| compound | case | functional | remark | result |
|---|---|---|---|---|
| gaseous LaH⁺ | doublet, cation of: lanthanum monohydride | ωB97X-D3(BJ) | - | ZPE 0.096 eV; ω$_{harm}$ 1551 cm⁻¹ |
| gaseous NCl2Br | name: bromodichloroamine | binary-encounter-Bethe (BEB) theory on Hartree-Fock orbitals with an ωB97M-V threshold | not checked against measurements | total electron-impact ionization cross section at 12 eV 0.256 Å²; total electron-impact ionization cross section at 15 eV 1.58 Å²; total electron-impact ionization cross section at 20 eV 4.20 Å²; total electron-impact ionization cross section at 30 eV 7.85 Å²; total electron-impact ionization cross section at 50 eV 10.9 Å²; total electron-impact ionization cross section at 70 eV 11.4 Å² |